Simulation summary

| formula | system | method | remark | result |
|---|---|---|---|---|
| In–O bond cleavage in In(OH)₂(H₂O)-OIn(OH)₂(H₂O) (a cluster model of In₂O₃) by OH⁻ in aqueous solution | reactants plus 3 explicit H2O, etchant conc. 1 M, hydrolysis route | PBE0-D3(BJ)/SMD//B3LYP-D4 | this method missed its lab check; the metal has fewer neighbors than in many solids, so may react far more easily than its film; the metal may hold too few waters; ωB97M-V's barriers on metals are below measured ones; forms with a further bridge, which can be much lower, were left out | maximum Gibbs energy rise from the reactants or any minimum to a later transition state at 25 °C 21.2 kJ/mol; per-bond log10 TST rate (rate in s⁻¹) for 1 M etchant at T = 25 °C 9.1 |
| otherwise adsorbate-free Si(001)-(2×1) | reaction CH2* → CH* + H* (decomposition of an adsorbed fragment; the group's H moves to a surface Si atom that is two bonds from its site) bridging the two atoms of one dimer (Si and Si), 2.36 nm² slab cell | rev-vdW-DF2//r2SCAN+rVV10 | not checked against measurements | reaction energy 0.54 eV |